crystal; case; theory; remark; pre-modification mean ICOHP of the Ru-Ru back bonds that survive, at surface Ru that becomes bonded to 1 added H [eV]; average back-bond ICOHP to Ru after surface modification (unbroken bonds, surface Ru with 1 added H) [eV]
H-adsorbed Ru(10-10) (θ = 13.1 H/nm², initially adsorbate-free surface); A = 0.92 nm² per surface cell; r2SCAN+rVV10; "from a provisional projection; r2SCAN+rVV10's magnetism here may be an artefact"; -1.56; -1.52